Calculated properties

formula, symmetry, theory, result
Mn5Sn(PO4)6, P1, r2SCAN+U, "occupation n_3p per P atom 1.0; phosphorus 3p band centre (filled states only, valence band top at zero) -6.22 eV; occupation n_2p per O atom 5.1; oxygen 2p band centre (filled states only, valence band top at zero) -4.04 eV"
La8SnAs5, I-4, r2SCAN+rVV10, occupation n_5d per La atom 2.1; occupation n_4f per La atom 0.2; centre of gravity of the occupied La 4f states with respect to the Fermi energy -1.78 eV; occupation n_5s per Sn atom 1.3; centre of gravity of the occupied Sn 5s states with respect to the Fermi energy -7.09 eV; occupation n_5p per Sn atom 2.9
La8Ru3Rh, #8, r²SCAN, occupation n_5d per La atom 2.0; centre of gravity of the occupied La 5d states with respect to the Fermi energy -1.82 eV; occupation n_4f per La atom 0.2; centre of gravity of the occupied La 4f states with respect to the Fermi energy -1.95 eV; occupation n_4d per Ru atom 7.4; centre of gravity of the occupied Ru 4d states with respect to the Fermi energy -2.40 eV
Y5PtAg2, Pbam, r²SCAN, occupation n_4d per Y atom 2.1; centre of gravity of the occupied Y 4d states with respect to the Fermi energy -1.70 eV; occupation n_5d per Pt atom 8.9; centre of gravity of the occupied Pt 5d states with respect to the Fermi energy -3.87 eV; occupation n_4d per Ag atom 9.7; centre of gravity of the occupied Ag 4d states with respect to the Fermi energy -5.18 eV
La2Co3ZnGe4, P-4m2, r²SCAN, occupation n_3d per Zn atom 9.9; centre of gravity of the occupied Zn 3d states with respect to the Fermi energy -7.59 eV; occupation n_4s per Ge atom 1.4; centre of gravity of the occupied Ge 4s states with respect to the Fermi energy -8.77 eV; occupation n_4p per Ge atom 3.1; centre of gravity of the occupied Ge 4p states with respect to the Fermi energy -3.03 eV
K2Fe(PO4)2, P-3, r2SCAN+U, "occupation n_3p per K atom 6.0; potassium 3p band centre (filled states only, valence band top at zero) -11.30 eV; occupation n_3d per Fe atom 5.6; iron 3d band centre (filled states only, valence band top at zero) -5.72 eV; occupation n_3p per P atom 1.0; phosphorus 3p band centre (filled states only, valence band top at zero) -4.68 eV"
CaLa2Pd4Sb3, P-4m2, r²SCAN, occupation n_5d per La atom 2.1; centre of gravity of the occupied La 5d states with respect to the Fermi energy -2.28 eV; occupation n_4f per La atom 0.2; centre of gravity of the occupied La 4f states with respect to the Fermi energy -1.85 eV; occupation n_4d per Pd atom 9.4; centre of gravity of the occupied Pd 4d states with respect to the Fermi energy -3.23 eV
Bi3FeO6, #36, r2SCAN+U, "occupation n_2p per O atom 5.0; oxygen 2p band centre (filled states only, valence band top at zero) -2.70 eV"
SnGe3Cl8, #1, r2SCAN+rVV10, "occupation n_5s per Sn atom 1.9; tin 5s band centre (filled states only, valence band top at zero) -4.58 eV; occupation n_5p per Sn atom 1.4; occupation n_4s per Ge atom 1.9; germanium 4s band centre (filled states only, valence band top at zero) -5.65 eV; occupation n_4p per Ge atom 1.6"
C8H16, #14, r2SCAN+rVV10, "occupation n_2p per C atom 3.3; carbon 2p band centre (filled states only, valence band top at zero) -3.28 eV; occupation n_1s per H atom 0.8; hydrogen 1s band centre (filled states only, valence band top at zero) -3.71 eV"
BaHgSbH, P3m1, r2SCAN+rVV10, "occupation n_5p per Sb atom 4.6; antimony 5p band centre (filled states only, valence band top at zero) -1.94 eV; occupation n_1s per H atom 1.5; hydrogen 1s band centre (filled states only, valence band top at zero) -3.53 eV"
ZnCrSnSe4, Imma, r²SCAN, occupation n_3d per Zn atom 10; centre of gravity of the occupied Zn 3d states with respect to the Fermi energy -7.94 eV; occupation n_3d per Cr atom 4.7; centre of gravity of the occupied Cr 3d states with respect to the Fermi energy -2.89 eV; occupation n_5s per Sn atom 1.5; centre of gravity of the occupied Sn 5s states with respect to the Fermi energy -7.41 eV
TiPd14Ag, #123, r²SCAN, occupation n_3d per Ti atom 2.5; centre of gravity of the occupied Ti 3d states with respect to the Fermi energy -2.64 eV; occupation n_4d per Pd atom 9.3; centre of gravity of the occupied Pd 4d states with respect to the Fermi energy -2.55 eV; occupation n_4d per Ag atom 9.8; centre of gravity of the occupied Ag 4d states with respect to the Fermi energy -4.37 eV
La4AuAl, #11, r²SCAN, occupation n_5d per La atom 2.3; centre of gravity of the occupied La 5d states with respect to the Fermi energy -1.38 eV; occupation n_4f per La atom 0.1; centre of gravity of the occupied La 4f states with respect to the Fermi energy -1.13 eV; occupation n_5d per Au atom 9.5; centre of gravity of the occupied Au 5d states with respect to the Fermi energy -4.86 eV
Mg7Ag, #225, r²SCAN, occupation n_4d per Ag atom 9.9; centre of gravity of the occupied Ag 4d states with respect to the Fermi energy -5.11 eV
antimony sesquioxide, #12, r2SCAN+rVV10, "occupation n_5s per Sb atom 1.5; antimony 5s band centre (filled states only, valence band top at zero) -6.04 eV; occupation n_5p per Sb atom 1.6; antimony 5p band centre (filled states only, valence band top at zero) -3.38 eV; occupation n_2p per O atom 5.0; oxygen 2p band centre (filled states only, valence band top at zero) -3.16 eV"
CaB2C6, Fmm2, r²SCAN, "occupation n_2p per B atom 2.2; boron 2p band centre (filled states only, valence band top at zero) -4.88 eV; occupation n_2p per C atom 3.2; carbon 2p band centre (filled states only, valence band top at zero) -5.37 eV"
Y3Rh4Ge13, #223, r²SCAN, occupation n_4d per Y atom 2.1; centre of gravity of the occupied Y 4d states with respect to the Fermi energy -3.49 eV; occupation n_4d per Rh atom 8.3; centre of gravity of the occupied Rh 4d states with respect to the Fermi energy -3.52 eV; occupation n_4s per Ge atom 1.5; centre of gravity of the occupied Ge 4s states with respect to the Fermi energy -8.55 eV
Y2PtAu, #38, r²SCAN, occupation n_4d per Y atom 2.0; centre of gravity of the occupied Y 4d states with respect to the Fermi energy -2.54 eV; occupation n_5d per Pt atom 9.0; centre of gravity of the occupied Pt 5d states with respect to the Fermi energy -3.26 eV; occupation n_5d per Au atom 9.5; centre of gravity of the occupied Au 5d states with respect to the Fermi energy -5.40 eV
NiGaO3, P-1, r2SCAN+U, "occupation n_2p per O atom 5.0; oxygen 2p band centre (filled states only, valence band top at zero) -3.08 eV"
CsNa2I3, Immm, r2SCAN+rVV10, "occupation n_5p per Cs atom 6.0; cesium 5p band centre (filled states only, valence band top at zero) -7.15 eV; occupation n_5p per I atom 5.7; iodine 5p band centre (filled states only, valence band top at zero) -0.87 eV"
CdPaCl6, #148, r2SCAN+rVV10, "occupation n_4d per Cd atom 10; cadmium 4d band centre (filled states only, valence band top at zero) -9.26 eV; occupation n_6d per Pa atom 2.1; occupation n_5f per Pa atom 1.8; protactinium 5f band centre (filled states only, valence band top at zero) -1.51 eV; occupation n_3p per Cl atom 5.4"
CsCu2F5, #14, r2SCAN+U, "occupation n_5p per Cs atom 6.0; cesium 5p band centre (filled states only, valence band top at zero) -5.42 eV; occupation n_3d per Cu atom 9.1; copper 3d band centre (filled states only, valence band top at zero) -2.83 eV; occupation n_2p per F atom 5.7; fluorine 2p band centre (filled states only, valence band top at zero) -2.81 eV"
rutile iron difluoride, #136, r2SCAN+U, "occupation n_3d per Fe atom 6.1; iron 3d band centre (filled states only, valence band top at zero) -3.24 eV; occupation n_2p per F atom 5.7; fluorine 2p band centre (filled states only, valence band top at zero) -5.42 eV"